Simulation summary

## Al4P2AsSb (Pmm2), at 2 GPa
revTPSS results
theoretical min. direct gap: 0.632 eV